1. non-crystalline InGaZnO4 formed by cooling at 3 kelvin per picosecond, O atom (bonded to 3 In and 1 Ga; 2.59 Å from the defect) at an O vacancy holding one H (charge -1; as H on metal; the missing O was bonded to 2 In and 1 Zn; nearest metals Zn at 1.4 Å, Ga at 1.5 Å, In at 2.4 Å, Zn at 2.9 Å and Zn at 3.5 Å): r²SCAN (remark: such values missed their lab check; a learned potential made the glass; metals trap two of the electrons, and in HSE06 such forms are almost never as stable as charge +1) ¹⁷O quadrupole coupling C_Q (eQV_zz/h) -2.18 MHz, electric-field-gradient (EFG) asymmetry η 0.57